Simulation summary

Compound; System; Theory; Remark; Equilibrium trap charge state with E_F at E_v of Si [e]; Charge state of lowest formation energy at the Si conduction band minimum [e]
H_i near the SiO2/Si(001) interface in model 2; d = 1.3 Å into Si from interface 1, 2-fold Si coordination for q = +1, 1-fold for q = -1; TASK; "one site in one model; shallow levels aren't counted"; 1; -1